Calculations on WCo<sub>6</sub>Mn<sub>6</sub>Ge<sub>5</sub> (Cm) (close pair) with GGA-PBEsol yield a shortest W···W pair distance d<sub>min</sub> of 3.029 Å.
Calculations on Hf11WO3 (P1) (far pair) with GGA-PBEsol yield a shortest W···W pair distance d<sub>min</sub> of 4.945 Å.
Calculations on WSc<sub>7</sub>Si<sub>16</sub> (P-1) (close pair) with r²SCAN yield a shortest W···W pair distance d<sub>min</sub> of 3.633 Å.